Computed values

Task: estimate the r2SCAN+rVV10 result for C2/m Al2O3(100) on P4/mmm TiAl(001) (remark: this method missed its lab check).
Answer: static relative permittivity of the film normal to the interface 8.10

Q: What does r2SCAN+rVV10 give for Pt(100) [Fm3̄m] covered by Al₂O₃(100) [C2/m] (remark: this method missed its lab check)?
A: The static relative permittivity of the film normal to the interface is 8.11.